Simulation summary

optB86b-vdW predicts that HgGaI₃Br [P-1] has a V/N of 36.6 Å3/atom.